DFT results

With r²SCAN, we obtain for Ga3Al5N8 (P3m1) (P3m1 order with 25% unlike pairs) (remark: doubtful: it includes the strain energy of another functional's geometry) a formation energy of -1.30 eV/atom.

Calculations on InB<sub>3</sub>P<sub>2</sub>Sb<sub>2</sub> (#160) with PBE yield a formation energy of 0.22 eV/atom.

With PBE+U, we obtain for Sn<sub>5</sub>ZrCr<sub>4</sub>O<sub>15</sub> (#35) a formation energy of -1.98 eV/atom.

With SevenNet-0 (machine-learned potential), we obtain for HgTaO<sub>3</sub> (#221) a formation energy of -1.91 eV/atom.

Calculations on SrAl2HfO6 (R32) with r²SCAN yield a formation energy of -3.34 eV/atom.

Calculations on HfMoN2 (P-6m2) with PET-OMAD-S (machine-learned potential) yield a formation energy of -1.08 eV/atom.

With PBE, we obtain for Na<sub>3</sub>RbF<sub>4</sub> (#221) a formation energy of -2.55 eV/atom.

With PBE, we obtain for HfTi<sub>2</sub>C<sub>3</sub> (#139) a formation energy of -0.88 eV/atom.

With PBEsol, we obtain for LuTaO<sub>4</sub> (lutetium orthotantalate) (#115) a formation energy of -3.34 eV/atom.

With PBE, we obtain for YSc<sub>2</sub>In<sub>2</sub>N<sub>5</sub> (#63) (remark: doubtful: it includes the strain energy of another functional's geometry) a formation energy of -0.91 eV/atom.

Calculations on W<sub>2</sub>S<sub>3</sub>Se (#156) with MACE-MPA-0 (machine-learned potential) (remark: doubtful: it includes the strain energy of another functional's geometry) yield a formation energy of -0.72 eV/atom.

With PBE, we obtain for MgIn2SnO6 (P-6m2) a formation energy of -1.66 eV/atom.

Calculations on Nb<sub>2</sub>Se<sub>3</sub> (#11) with r²SCAN yield a formation energy of -1.00 eV/atom.

With LDA, we obtain for Tl<sub>2</sub>SnGeCl<sub>6</sub> (#6) a formation energy of -1.06 eV/atom.

With r²SCAN, we obtain for PdSeS (P21/c) (remark: doubtful: it includes the strain energy of another functional's geometry) a formation energy of -0.31 eV/atom.

With PBEsol, we obtain for SnSiC<sub>2</sub> (#115) a formation energy of 0.34 eV/atom.